Computed values

With PBEsol, we obtain for the (10-11) surface of hexagonal diamond Si (P63/mmc) (10.3 Å film, hydrogen-capped) a γ (relative to bulk and molecular H2) of 0.324 J/m2. Calculations on the (001) surface of Ge2Si5 (C2/m) (17.6 Å film, hydrogen-capped) with LAK (remark: doubtful: it includes the strain energy of another functional's geometry) yield a γ (relative to bulk and molecular H2) of 0.062 J/m2. Calculations on tetragonal Ge2SiSn3(100) surface (#119) (4.3 Å thick hydrogen-passivated film) with r²SCAN yield a γ (relative to bulk and molecular H2) of 0.373 J/m2. With r²SCAN, we obtain for the (001) surface of SnGe2 (I41/amd) (9.0 Å film, hydrogen-capped) a γ (relative to bulk and molecular H2) of 0.495 J/m2.